Simulation summary

A Si-on-Ga substitution (site 4 of 5) in AlGa₅Sb₆ (space group P3m1) (site fraction 1/15) was studied in revPBE (remark: doubtful: it includes the strain energy of another functional's geometry), where its substitutional energy equals 1.0 eV.
Within DFT (PBEsol), a (001) thin film of CoRh (~8 Å thick ({10-11} of the parent hexagonal lattice)) is found to have an a of 2.622 Å, a b-axis length of 9.410 Å, an average nearest-neighbour interatomic distance of 2.489 Å and a z_max − z_min of the atomic positions of 6.228 Å.
A freestanding sheet of SnPbO₂ (space group P4/nmm) (thickness of 5 layers) was studied in PBE+D3(BJ), where its average nearest-neighbour interatomic distance equals 2.279 Å, its z_max − z_min of the atomic positions equals 22.28 Å and its average interlayer spacing equals 4.973 Å.
Within DFT (PBE), the (112̄0) face of ZnSiPAs (space group R3m) (7.8-Å-thick slab) is found to have a calculated band gap of 0.1 eV.